- solid Nd(ptac)3(bipy), crystalline molecular solid, P1̄ symmetry, primitive-cell Z = 2: rev-vdW-DF2 (remark: this method missed its lab check on differences between like compounds; this functional's sublimation energies depend on the pseudopotentials) sublimation energy at 0 K without ZPE 212.8 kJ/mol, sublimation enthalpy at 298 K from the static energy with a −2RT correction 207.8 kJ/mol, E_coh (relative to isolated molecules at the in-crystal geometry) 229.9 kJ/mol, energy change on relaxing an isolated molecule from its crystal geometry -17.1 kJ/mol